DFT results

Y3Ru [Pnma] was studied in r2SCAN, where its ρ equals 5.69 g/cm^3, its signed distance to the hull of all other phases (positive above) equals -11 meV/atom, its cohesive energy (E_coh) equals 4.96 eV atom⁻¹ and its electronic DOS g(E_F) equals 0.65 per eV per atom.

Within r2SCAN+rVV10, Cs2HfI6 [Fm-3m] is found to have a ρ of 5.16 g/cm^3, a signed distance to the hull of all other phases (positive above) of -69 meV/atom and a cohesive energy (E_coh) of 3.34 eV atom⁻¹.

Within r2SCAN, BaGe (barium monogermanide) [P212121] is found to have a ρ of 5.35 g/cm^3 and a cohesive energy (E_coh) of 3.63 eV atom⁻¹.

Within r2SCAN+rVV10, Pb8Tb18ZnI18 [P-3m1] is found to have a ρ of 7.21 g/cm^3.

La2CuInS5 [Cmc21] was studied in r2SCAN+rVV10, where its ρ equals 5.35 g/cm^3, its signed distance to the hull of all other phases (positive above) equals 39 meV/atom and its cohesive energy (E_coh) equals 5.07 eV atom⁻¹.

Within r2SCAN, Mo5Os4Ir15 [C2/m] is found to have a ρ of 19.91 g/cm^3, a signed distance to the hull of all other phases (positive above) of 39 meV/atom, a cohesive energy (E_coh) of 7.24 eV atom⁻¹ and an electronic DOS g(E_F) of 0.60 per eV per atom.

Within r2SCAN, VN (vanadium nitride) [P63/mmc] is found to have a ρ of 6.38 g/cm^3, a signed distance to the hull of all other phases (positive above) of 101 meV/atom, a cohesive energy (E_coh) of 5.98 eV atom⁻¹ and an electronic DOS g(E_F) of 0.31 per eV per atom. Measurements on VN (B1 rock-salt, Fm-3m) find a density of 6.04 g/cm³ (directly measured, not X-ray). Measurements on VN (rock-salt, Fm-3m) find a cohesive energy of 6.25 eV per atom.

ordered In0.9Al0.1Sb0.2As0.8 [P-4] was studied in r2SCAN+rVV10, where its ρ equals 5.51 g/cm^3, its signed distance to the hull of all other phases (positive above) equals 13 meV/atom and its cohesive energy (E_coh) equals 3.21 eV atom⁻¹.

Within r2SCAN+rVV10, Li2MgGeSe4 [P21] is found to have a ρ of 3.67 g/cm^3, a signed distance to the hull of all other phases (positive above) of 6 meV/atom and a cohesive energy (E_coh) of 3.53 eV atom⁻¹. Measurements on Li2MgGeSe4 (orthorhombic) find a density of 3.686 g/cm³ (single crystal, 153 K, calculated from X-ray cell).

Within r2SCAN, Bi11CmO12(SO3)6 [P1] is found to have a ρ of 7.89 g/cm^3, a signed distance to the hull of all other phases (positive above) of 92 meV/atom and a cohesive energy (E_coh) of 4.19 eV atom⁻¹.

Within r2SCAN, Ta3GaN [Cmcm] is found to have a ρ of 14.59 g/cm^3, a signed distance to the hull of all other phases (positive above) of 48 meV/atom, a cohesive energy (E_coh) of 7.02 eV atom⁻¹ and an electronic DOS g(E_F) of 0.38 per eV per atom.

Within r2SCAN, beta-magnesium molybdate is found to have a ρ of 3.81 g/cm^3, a signed distance to the hull of all other phases (positive above) of -46 meV/atom and a cohesive energy (E_coh) of 5.61 eV atom⁻¹.

Zr4Si5Se [Cmcm] was studied in r2SCAN, where its ρ equals 5.47 g/cm^3, its signed distance to the hull of all other phases (positive above) equals 67 meV/atom, its cohesive energy (E_coh) equals 5.75 eV atom⁻¹ and its electronic DOS g(E_F) equals 0.29 per eV per atom.

CaCdGe2N4 [I-4] was studied in r2SCAN, where its ρ equals 5.52 g/cm^3 and its signed distance to the hull of all other phases (positive above) equals 16 meV/atom.

CaLa2Y2W2O12 [C2/m] was studied in r2SCAN, where its ρ equals 6.47 g/cm^3, its signed distance to the hull of all other phases (positive above) equals 33 meV/atom and its cohesive energy (E_coh) equals 6.86 eV atom⁻¹.

Within r2SCAN, ordered KHf0.75Ti2.25N4 [P1] is found to have a ρ of 5.94 g/cm^3, a signed distance to the hull of all other phases (positive above) of 46 meV/atom and a cohesive energy (E_coh) of 5.97 eV atom⁻¹.

Within r2SCAN+rVV10, Ba13B66 [Amm2] is found to have a ρ of 4.36 g/cm^3, a signed distance to the hull of all other phases (positive above) of 18 meV/atom, a cohesive energy (E_coh) of 6.11 eV atom⁻¹ and an electronic DOS g(E_F) of 0.04 per eV per atom.

Y3SiN4F [I4/mcm] was studied in r2SCAN, where its ρ equals 5.63 g/cm^3, its signed distance to the hull of all other phases (positive above) equals 81 meV/atom and its cohesive energy (E_coh) equals 6.21 eV atom⁻¹.

Sc6HfSe8 [Fm-3m] was studied in r2SCAN, where its ρ equals 5.62 g/cm^3, its signed distance to the hull of all other phases (positive above) equals 52 meV/atom, its cohesive energy (E_coh) equals 5.18 eV atom⁻¹ and its electronic DOS g(E_F) equals 0.56 per eV per atom.

Within PBEsol, Cr3Si5B [Cmcm] is found to have a ρ of 5.22 g/cm^3, a signed distance to the hull of all other phases (positive above) of 34 meV/atom and an electronic DOS g(E_F) of 0.24 per eV per atom.

RuZnSn [Cmcm] was studied in r2SCAN, where its ρ equals 9.79 g/cm^3, its signed distance to the hull of all other phases (positive above) equals 155 meV/atom, its cohesive energy (E_coh) equals 3.69 eV atom⁻¹ and its electronic DOS g(E_F) equals 0.28 per eV per atom.

Within r2SCAN, Zr2Re7N14 [C2221] is found to have a ρ of 10.53 g/cm^3 and a signed distance to the hull of all other phases (positive above) of -4 meV/atom.

Ni8Cu3Ga4Ge2Si2 [Amm2] was studied in r2SCAN, where its ρ equals 7.77 g/cm^3, its signed distance to the hull of all other phases (positive above) equals 129 meV/atom, its cohesive energy (E_coh) equals 4.30 eV atom⁻¹ and its electronic DOS g(E_F) equals 0.42 per eV per atom.

Within r2SCAN+rVV10, In3AlSb2As2 [Pm] is found to have a ρ of 5.36 g/cm^3 and a cohesive energy (E_coh) of 3.22 eV atom⁻¹.